Computed values

1. SiO2-on-Si(001) system compressed by 1.5% along both in-plane axes, Si atom (bonded to 4 Si at 2.34 to 2.56 Å; 2.1 Å from the defect's centre; 6.3 Å into the Si from the interface) at a Si vacancy (charge -2; 7.7 Å into the Si from the interface) in a stack: r2SCAN ΔSCF on HSE06 geometries (remark: atoms' shifts narrowly missed their lab check; one small model of the interface; the frozen core made Si's shifts 12% too large in test molecules) binding-energy shift of the Si 2p photoemission line from its mean position in the defect-free Si interior -0.95 eV